DFT results

With r2SCAN, we obtain for F_O-doped Zn2SnO4 (P4122) at 6.25% site fraction, 3.1×10²¹ F/cm³ (periodic array of neutral dopants, site beside 3 Zn and 1 Sn, at the undoped r2SCAN lattice, site symmetry 1) (remark: not checked against measurements; another form is close in energy, and other methods may prefer it) a mean radius R1 of the first coordination shell of F of 2.220 Å, a min. NN distance of F of 2.100 Å, a maximum nearest-neighbour distance of F of 2.359 Å, an off-site displacement of the fluorine atom of 0.15 Å, a mean radius R1 of the replaced atom's first coordination shell in the dopant-free host of 2.042 Å and a direction-averaged linear strain of the lattice at zero stress of 0.734 %.